We ran r²SCAN on the yttrium copper gold oxide Y₂CuAuO₄ (space group P-6m2, hexagonal) (600 K) and found that its lattice thermal conductivity (κl) along [100] is 4.8 W m⁻¹ K⁻¹, its lattice thermal conductivity along [010] is 4.8 W m⁻¹ K⁻¹ and its phonon thermal conductivity parallel to c is 4.7 W m⁻¹ K⁻¹.